1. trigonal BaSi2 (P-3m1), +1.5% biaxial strain in the (10-10) plane: SevenNet-0 (machine-learned potential) elastic strain energy 0.996 meV atom⁻¹, direction-averaged in-plane stress σ_ip (positive for tension) 0.429 GPa
2. ordered GaP0.75As0.25 (P3m1), +0.5% (11-20) biaxial strain: SCAN+rVV10 elastic strain energy 0.979 meV atom⁻¹, direction-averaged in-plane stress σ_ip (positive for tension) 0.985 GPa
3. 3R β-CuCNS (R3m), uniaxial strain ∥ [11-20]: -1%: DFT (PBEsol) elastic strain energy 0.214 meV atom⁻¹, uniaxial tensile stress (negative in compression) -0.398 GPa
4. Ga2In2S3Se (Cm), +3% (100) biaxial strain: rVV10 elastic strain energy 12.01 meV atom⁻¹, direction-averaged in-plane stress σ_ip (positive for tension) 2.360 GPa
5. NaAgGa2Te4 (I-4), -2.25% biaxial strain in the (001) plane, other dimensions held: WC elastic strain energy 8.886 meV atom⁻¹, direction-averaged in-plane stress σ_ip (positive for tension) -2.087 GPa
6. WYN3 (Pm), +2.4% (001) biaxial strain: PET-OMat-S (machine-learned potential) elastic strain energy 11.40 meV atom⁻¹, direction-averaged in-plane stress σ_ip (positive for tension) 4.670 GPa
7. AlGa3PAs3 (P3m1), +1% (0001) biaxial strain: r2SCAN meta-GGA elastic strain energy 2.492 meV atom⁻¹, direction-averaged in-plane stress σ_ip (positive for tension) 1.770 GPa
8. Ga3InTe3Se (P3m1), -1.5% (0001) biaxial strain: DFT-LDA elastic strain energy 3.966 meV atom⁻¹, direction-averaged in-plane stress σ_ip (positive for tension) -1.482 GPa
9. ordered Hg0.75Zn0.25Se (R3m), (11-20) in-plane biaxial strain of +2%, no out-of-plane cell relaxation: Stillinger-Weber (force field) elastic strain energy 7.881 meV atom⁻¹, direction-averaged in-plane stress σ_ip (positive for tension) 2.306 GPa
10. PbNa2I4 (Cmmm), +1.2% (001) biaxial strain: PET-OMat-S (machine-learned potential) elastic strain energy 0.668 meV atom⁻¹, direction-averaged in-plane stress σ_ip (positive for tension) 0.213 GPa
11. ordered Sn0.25Si0.75 (P-4m2), uniaxial [100] strain of +3%, laterally clamped: SCAN elastic strain energy 10.14 meV atom⁻¹, uniaxial tensile stress (negative in compression) 4.506 GPa
12. Cr2NbC2 (R-3m), uniaxial strain ∥ [1-100]: +0.75%: SevenNet-l3i5 (machine-learned potential) elastic strain energy 0.384 meV atom⁻¹, uniaxial tensile stress (negative in compression) 1.556 GPa
13. tetragonal SiS2, uniaxial [110] strain of +2.25%, laterally clamped: r2SCAN meta-GGA elastic strain energy 1.415 meV atom⁻¹, uniaxial tensile stress (negative in compression) 0.996 GPa
14. ordered Si0.5Ge0.25Sn0.25 (Cm), uniaxial strain ∥ [010]: -0.5%: DFT (PBEsol) elastic strain energy 0.200 meV atom⁻¹, uniaxial tensile stress (negative in compression) -0.500 GPa
15. CaSrBa2S4 (P2/m), uniaxial strain ∥ [100]: +2.25%: DFT (PBEsol) elastic strain energy 2.828 meV atom⁻¹, uniaxial tensile stress (negative in compression) 1.451 GPa
16. Cu2SiS3 (Cmc2_1), -1% (001) biaxial strain: DFT (PBEsol) elastic strain energy 1.974 meV atom⁻¹, direction-averaged in-plane stress σ_ip (positive for tension) -1.871 GPa
17. Be2KCsBr6 (Cm), -1.5% (100) biaxial strain: r2SCAN meta-GGA elastic strain energy 1.816 meV atom⁻¹, direction-averaged in-plane stress σ_ip (positive for tension) -0.622 GPa
18. Sn2Co (Fm-3m), -0.5% (001) biaxial strain: MACE-MPA-0 (machine-learned potential) elastic strain energy 0.566 meV atom⁻¹, direction-averaged in-plane stress σ_ip (positive for tension) -0.933 GPa
19. La2O2Se (I4/mmm), -0.5% (001) biaxial strain: DFT (PBEsol) elastic strain energy 0.642 meV atom⁻¹, direction-averaged in-plane stress σ_ip (positive for tension) -0.932 GPa
20. SrNi2Si2 (I4/mmm), -3.6% biaxial strain in the (001) plane: MACE-MPA-0 (machine-learned potential) elastic strain energy 18.51 meV atom⁻¹, direction-averaged in-plane stress σ_ip (positive for tension) -4.682 GPa
21. zinc-blende MgTe, +2.25% shear deformation between [001] and [110]: PET-OMat-S (machine-learned potential) elastic strain energy 0.727 meV atom⁻¹, shear stress 0.316 GPa
22. Zn3Cd4S6Se (R3m), (0001) in-plane biaxial strain of +1%, no out-of-plane cell relaxation: SevenNet-l3i5 (machine-learned potential) elastic strain energy 1.810 meV atom⁻¹, direction-averaged in-plane stress σ_ip (positive for tension) 1.181 GPa
23. Li2KRbSe2 (P4mm), +3% (110) biaxial strain: DFT-LDA elastic strain energy 7.670 meV atom⁻¹, direction-averaged in-plane stress σ_ip (positive for tension) 1.620 GPa
24. ordered Hf0.5Zr0.5V5 (C2/m), +1.6% (001) biaxial strain: MACE-MPA-0 (machine-learned potential) elastic strain energy 3.501 meV atom⁻¹, direction-averaged in-plane stress σ_ip (positive for tension) 2.349 GPa
25. SiO2 (Ibam), -2.4% (010) biaxial strain: non-SCC DFTB (tight binding) elastic strain energy 3.765 meV atom⁻¹, direction-averaged in-plane stress σ_ip (positive for tension) -1.957 GPa
26. zinc-blende Si0.5Ge0.5, uniaxial strain ∥ [110]: +1.5%: GFN1-xTB (tight binding) elastic strain energy 1.583 meV atom⁻¹, uniaxial tensile stress (negative in compression) 1.520 GPa
27. VAu3Se4 (P-43m), -0.75% (110) biaxial strain: WC elastic strain energy 0.569 meV atom⁻¹, direction-averaged in-plane stress σ_ip (positive for tension) -0.414 GPa
28. atokite (SnPd3), +2% (110) biaxial strain: DFT (PBEsol) elastic strain energy 10.33 meV atom⁻¹, direction-averaged in-plane stress σ_ip (positive for tension) 5.392 GPa
29. TlAgSe2 (R-3m), +1.2% (11-20) biaxial strain: PET-MAD-S 1.6 (machine-learned potential) elastic strain energy 1.726 meV atom⁻¹, direction-averaged in-plane stress σ_ip (positive for tension) 0.959 GPa
30. ordered BaS0.5Se0.5 (R-3m), uniaxial strain ∥ [0001]: -1.6%: r2SCAN meta-GGA elastic strain energy 1.331 meV atom⁻¹, uniaxial tensile stress (negative in compression) -0.715 GPa
31. CdHg2Zn2Se5 (I-4m2), +2% biaxial strain in the (001) plane, other dimensions held: r2SCAN meta-GGA elastic strain energy 7.416 meV atom⁻¹, direction-averaged in-plane stress σ_ip (positive for tension) 2.146 GPa
32. V3C2N (Immm), +1% (001) biaxial strain: GFN1-xTB (tight binding) elastic strain energy 2.689 meV atom⁻¹, direction-averaged in-plane stress σ_ip (positive for tension) 3.591 GPa